Simulation summary

- gaseous RhCl3, at 10 Pa with 100 Pa N₂ as the bath gas: unimolecular rate theory on r2SCAN-D4//PBE0-D3(BJ) (remark: the same calculation in ωB97M-V missed its lab check on main-group rates; the vapour is mostly oligomers, which may decompose faster; faster routes may be missing; the fastest channel needs a change of spin, so may be far slower; a ground state's spin is unsure) upper bound on the total one-step unimolecular decomposition rate through monomers, as log10(k/s⁻¹), at 100 °C -24.5, upper bound on the total one-step unimolecular decomposition rate through monomers, as log10(k/s⁻¹), at 200 °C -15.5, upper bound on the total one-step unimolecular decomposition rate through monomers, as log10(k/s⁻¹), at 300 °C -9.7, upper bound on the total one-step unimolecular decomposition rate through monomers, as log10(k/s⁻¹), at 400 °C -5.8, temperature at which an upper bound on the total one-step unimolecular decomposition rate by way of monomers reaches 0.01 s⁻¹ 595 °C
- gaseous CuCl, at 10 Pa with 100 Pa N₂ as the bath gas: unimolecular rate theory on ωB97M(2)//PBE0-D3(BJ) (remark: the same calculation in ωB97M-V missed its lab check on main-group rates; the vapour is mostly oligomers, which may decompose faster; faster routes may be missing) upper bound on the total one-step unimolecular decomposition rate through monomers, as log10(k/s⁻¹), at 100 °C -64.3, upper bound on the total one-step unimolecular decomposition rate through monomers, as log10(k/s⁻¹), at 200 °C -47.5, upper bound on the total one-step unimolecular decomposition rate through monomers, as log10(k/s⁻¹), at 300 °C -36.6, upper bound on the total one-step unimolecular decomposition rate through monomers, as log10(k/s⁻¹), at 400 °C -29.0